Calculated properties

[r2SCAN+rVV10//rev-vdW-DF2] reaction Ir(MeCp)(cod)* → Ir(cyclo[C(CH2)CHCHCHCH])(cod)* + H* on Ir(211) precovered with 7.7 NH per nm², 1.82 nm² cell, cod: 1,5-cyclooctadiene (remark: the same calculation in rev-vdW-DF2 missed its lab check on clean surfaces' barriers; it binds differently on the clean surface): transition-state energy relative to that on the clean surface, both referenced to the gas phase = 4.75 eV
[RPBE//rev-vdW-DF2] reaction N2H4* → 2 NH2* on Rh(211) precovered with 1.7 (MeCp) per nm², simulation cell of 1.78 nm² in the surface plane (remark: the layer has a lower arrangement that the search missed; the clean surface's cell may differ in width): transition-state energy relative to that on the clean surface, both referenced to the gas phase = 0.51 eV
[r2SCAN+rVV10//rev-vdW-DF2] elementary step HCHO* ⟶ HCO* + H* on a Ru(0001) surface precovered with 2,3-dimethylbutadiene at 1.3 nm⁻², 1.59 nm² cell, dmbd: 2,3-dimethylbutadiene (remark: the same calculation in rev-vdW-DF2 missed its lab check on clean surfaces' barriers; the clean surface's cell may differ in width): transition-state energy relative to that on the clean surface, both referenced to the gas phase = -0.04 eV
[optB88-vdW//rev-vdW-DF2] reaction Cu(Me-amd)* → Cu* + Me-amd* on Al-terminated θ-CuAl2(001) precovered with 2.2 Me-amd per nm², 1.83 nm² cell, Me-amd: N,N'-dimethylacetamidinate (remark: the same calculation in rev-vdW-DF2 missed its lab check on clean surfaces' barriers; the layer has a lower arrangement that the search missed; the saddle has no imaginary mode on a rigid slab; the surface itself rearranges; the clean surface was searched harder than the layer; the clean surface's cell may differ in width): transition-state energy relative to that on the clean surface, both referenced to the gas phase = -0.12 eV